Calculated properties

With PBEsol, we obtain for Sn2GeSiO8 (C2/m) a total (electronic + ionic) dielectric constant of 13.7.

Calculations on Cu3O (P6322) with HSE06 yield a computed band-gap energy of 0.00 eV.